Computed values

Q: What does HSEsol+SOC give for NbRe3 (space group P42/mmc)?
A: The volume is 15.1 Å³ per atom.

Q: What does r²SCAN give for AlC2GaTa4 (space group P-6m2)?
A: The volume is 14.2 Å³ per atom.